{"compound": "amorphous Ga-Zn oxide (Ga:Zn = 1:1)", "system": "Ga atom (neighbours O at 1.81, 1.83, 1.86 and 1.88 Å; nearest metal Ga at 3.00 Å; 4.43 Å from the defect) at an O vacancy (charge +1; the missing O was bonded to 3 Ga; nearest metals Ga at 1.9 Å, Ga at 2.3 Å, Zn at 2.8 Å, Ga at 3.0 Å and Zn at 3.4 Å)", "method": "HSE06 on r2SCAN geometries", "remark": "a learned potential made the glass; this form is never the stable one in HSE06", "s-channel spin population in the atom's projector augmented-wave sphere [electrons]": 0.005, "atomic p spin population (PAW sphere) [electrons]": 0.004, "d-orbital spin population in the atom's PAW sphere [electrons]": 0.001}
{"compound": "amorphous SiN:H containing 20 at.% hydrogen (modeled as Si44N62H26)", "system": "one Ne atom, at the bottleneck of one cell, in a ring of 9 Si and 9 N atoms, centered 1.43 Å from the nearest atom of the unperturbed glass, shortest contact Ne–H 1.96 Å", "method": "rev-vdW-DF2 on r2SCAN+rVV10 geometries", "remark": "not checked against measurements; the glass is a bond-switching model", "permeation activation energy EP (maximum along the most favorable pathway through the glass, measured from the free gas) [eV]": 1.04, "activation energy for diffusion, from the most stable site to the top of the easiest path through the glass [eV]": 1.01}
{"compound": "amorphous InGaZnO4", "system": "O atom (bonded to 1 In, 1 Ga and 1 Zn; 2.48 Å from the defect) at interstitial H (charge +1; as a hydroxyl; nearest metals Zn at 2.2 Å, Zn at 2.4 Å, Zn at 2.7 Å, In at 2.7 Å and In at 2.9 Å)", "method": "HSE06 on r2SCAN geometries", "remark": "such values missed their lab check; a learned potential made the glass", "¹⁷O QCC (C_Q) [MHz]": 4.95}
{"compound": "gas-phase reaction Ge(SH)4 → Ge(SH)3 + SH", "method": "ωB97M(2)//PBE0-D3(BJ)", "remark": "not checked against measurements", "bond dissociation enthalpy at 298 K [kJ/mol]": 307.7}
{"compound": "GaN", "system": "substitutional Sb impurity at the N site (Sb(N)), N↑ − N↓ equivalent to 1 μB at q = +3 and 2 μB at q = +2", "method": "r2SCAN", "remark": "the spin is unsure; a lower electronic state was found; one charge would lose its carrier to a band; from an extrapolated curve; such values missed their lab check", "relaxation energy in charge state +3, from the equilibrium geometry of charge state +2 [eV]": 0.36, "Huang–Rhys factor S for relaxation in charge state +3 from the geometry of charge state +2": 12}
{"compound": "Cd-doped tetragonal (P42/nmc) HfO2 with Cd on 9.38% of cation sites and compensating vacancies on 4.69% of O sites", "system": "zero external stress, random alloy modelled by one Hf29Cd3O61 SQS", "method": "r2SCAN", "remark": "not checked against measurements; the tetragonal cell is distorted, and is tetragonal only on average", "average high-frequency dielectric constant ε∞": 4.64}
{"compound": "gaseous Co(acac)3", "system": "acac: acetylacetonato", "method": "ωB97M-V//PBE0-D3(BJ)", "ground-state spin multiplicity": 1}
{"compound": "monoclinic HfO2", "space_group": "No. 14", "system": "C at an interstitial site (C(i)), -1 charge state, S = 1/2, symmetry close to C1", "method": "PBEsol on HSE06 geometries", "remark": "this charge is never the stable one", "total carbon spin population [electrons]": 0.54, "total hafnium spin population [electrons]": 0.13, "total oxygen spin population [electrons]": 0.34}